Simulation summary

When a single Mo adatom on Ta(110) with Au in a quarter of its top layer is calculated with r²SCAN+rVV10 (remark: the added element's arrangement is assumed), the nearest-neighbor Ta distance at the lowest-energy site is 2.42 angstrom, the adatom height at the lowest-energy site, relative to the outermost atom of the clean surface is 1.43 angstrom, the Bader charge in the most favourable adsorption site is -0.29 e and the absolute Hirshfeld spin moment of the adatom at its most stable site is 0.00 Bohr magnetons.